## calcium cobalt oxide Ca$_{2}$CoO$_{3}$ (Immm)
DFT-LDA results
remark: doubtful: it includes the strain energy of another functional's geometry
formation energy: -2.65 eV/atom

## cesium indium sulfide CsInS$_{2}$ (R$\bar{3}$m)
LAK results
formation energy: -1.15 eV/atom

## iron palladium oxide Fe$_{3}$PdO (Pm$\bar{3}$m)
rVV10 results
formation energy: -0.30 eV/atom

## intermetallic MgSn$_{5}$ (P$\bar{6}$2m)
r2SCAN meta-GGA results
formation energy: 0.16 eV/atom

## magnesium gallium selenide (P$\bar{4}$2m)
MS2 results
formation energy: -0.82 eV/atom

## cadmium manganese titanium oxide CdMn$_{2}$TiO$_{6}$ (R3)
DFT (PBEsol) results
formation energy: -1.97 eV/atom

## CaRhSiN (P4/nmm)
r2SCAN meta-GGA results
formation energy: -1.19 eV/atom

## Mo4CuPt3 (Amm2)
DFT-LDA results
remark: doubtful: it includes the strain energy of another functional's geometry
formation energy: -0.19 eV/atom